Calculated properties

MgPt<sub>2</sub>Ga<sub>2</sub> (102) surface (Pmmn, no. 59) by r²SCAN => vacuum work function 4.16 eV
HfBeSi (P63/mmc), (10-11) surface by r²SCAN => vacuum work function 3.82 eV
Pd<sub>4</sub>CdSi<sub>2</sub> (001) surface (P4<sub>2</sub>/mnm, no. 136) by r²SCAN => vacuum work function 4.25 eV
UMoSi (Pnma), (210) surface by r²SCAN => vacuum work function 4.02 eV
Nb<sub>5</sub>GaSn<sub>2</sub> (211) surface (I4/mcm, no. 140) by r²SCAN => vacuum work function 3.80 eV
InMo<sub>3</sub>Te<sub>3</sub> (10-10) surface (P6<sub>3</sub>/m, no. 176) by r2SCAN+rVV10 => vacuum work function 4.02 eV
CrB-type ScGa (010) surface by r²SCAN => vacuum work function 3.27 eV
YCoSi<sub>2</sub> (131) surface (Cmcm, no. 63), no spin by r²SCAN => vacuum work function 4.04 eV
CrB-type VB (Cmcm), (131) surface by r2SCAN+rVV10 => vacuum work function 3.87 eV
Hf<sub>2</sub>PSe<sub>2</sub> (0001) surface (R-3m, no. 166) by r²SCAN => vacuum work function 5.23 eV
Mn<sub>4</sub>Co<sub>3</sub> (3-2-12) surface (R-3, no. 148) by r²SCAN => vacuum work function 4.51 eV
Ho<sub>3</sub>AlC<sub>3</sub> (210) surface (Pmma, no. 51) by r2SCAN+rVV10 => vacuum work function 3.02 eV